ZnS in F-43m, tensile loading in the [110] direction, uniaxial stress state / r²SCAN / smallest Christoffel matrix eigenvalue ρv² over all directions at 20% tensile strain 4.6 GPa
Ru in Fm-3m, sheared along [1-10] on (111), cell otherwise free to relax / r²SCAN / minimum eigenvalue of the acoustic tensor at 7% shear strain 127.8 GPa